DFT results

Sr$_{2}$PdGa$_{3}$ (space group P$\bar{6}$m2, #187), (11$\bar{2}$0) surface plane, thickness t = 4.3 Å; PBEsol; surface energy 0.89 J/m²
chalcopyrite AgAlTe$_{2}$, S$_{Te}$, substitution level 1/16; SevenNet-l3i5 (machine-learned potential); substitution energy -0.56 eV
InSbTe$_{4}$ (space group C2/m, #12), (010) surface plane, thickness t = 6.5 Å; PBEsol; mean distance to the nearest neighbour 2.854 Å; distance between the film's outermost nuclei 4.668 Å; shortest distance between two atoms 2.754 Å
Ba$_{5}$RhAu$_{2}$ (space group Pbam, #55); PBEsol; calculated band gap 0.00 eV
ZnSe, Te$_{Se}$, substitution level 1/16; HSE06; calculated widest gap near the Fermi level 2.342 eV; calculated gap between filled and empty levels 2.342 eV [measured: ZnSe (F-43m): band gap = 2.7 eV (p-type)]
Cs$_{3}$NbO$_{8}$ (space group I$\bar{4}$2m, #121), neutral Vac$_{O}$ (site 1 of 2), 24-atom simulation cell, with respect to the elemental phases; r²SCAN; defect formation energy -0.07 eV
SrNi$_{2}$Si (space group Pmmn, #59); r2SCAN+rVV10; volume 18.1 Å³ per atom
CaYAuGe (space group F$\bar{4}$3m, #216); PET-OMAD-S (machine-learned potential); lowest optical phonon at the zone centre (negative if imaginary) 68.33 cm⁻¹